First-principles data

[r²SCAN] hexagonal NaGaGe [No. 194]: mass density = 3.91 g cm⁻³, cohesive energy Ec = 2.81 eV per atom
[GGA-PBE] orthorhombic K2LiAlSb2 [No. 72]: net spin moment = 0.00 Bohr magnetons per atom
[r²SCAN+U] tetragonal MnSb2O6 [No. 136]: mass density = 6.21 g cm⁻³, energy above the lowest-energy combination of other phases = 9 meV per atom
[G₀W₀@r²SCAN] monoclinic SiPN3 [No. 4]: calculated difference between the direct and fundamental G0W0 band gaps without excitonic effects = 0.11 eV
[HSE] cubic Na4SiO4 [No. 218]: net spin moment = 0.00 Bohr magnetons per atom
[r²SCAN+rVV10] monoclinic Rb3CuSnO5 [No. 11]: mass density = 4.54 g cm⁻³, energy above the lowest-energy combination of other phases = 49 meV per atom, cohesive energy Ec = 3.94 eV per atom
[r²SCAN+rVV10] monoclinic FeRe2O8 [No. 12]: net spin moment = 0.36 Bohr magnetons per atom
[GGA-PBE] orthorhombic Lu7Ru2Te2 [No. 44]: net spin moment = 0.00 Bohr magnetons per atom
[PET-MAD, by classical dynamics at 300 K] tetragonal ThTi2Si2C [No. 123], temperature: 1600: linear thermal expansion coefficient at 300 K from molecular dynamics with a universal interatomic potential = 10.0 ppm/°C
[r²SCAN+rVV10] ReO3-type ScF3: mass density = 2.60 g cm⁻³, energy above the lowest-energy combination of other phases = 9 meV per atom, cohesive energy Ec = 5.99 eV per atom; vs measured: density = 2.5 g/cm³, cohesive energy = 5.86 eV per atom (heats of formation)
[r²SCAN] hexagonal LaRh3Ga2 [No. 191]: compression modulus = 153 GPa
[r²SCAN] monoclinic Nd2O2(O2) [No. 12] (remark: 4f moments left out): net spin moment = 0.00 Bohr magnetons per atom